Calculated properties

Within DFT-r2SCAN, TiTa(PO$_{4}$)$_{3}$ [R3c] (at 300 K) is found to have a frequency below which heat is carried in 100 nm grains (50%) of 88 cm-1 and a frequency below which heat is carried in 100 nm grains (90%) of 316 cm-1.
Cu2V2O7 [Fdd2] (at 300 K) was studied in DFT-r2SCAN, where its frequency below which heat is carried in 100 nm grains (50%) equals 85 cm-1 and its frequency below which heat is carried in 100 nm grains (90%) equals 278 cm-1.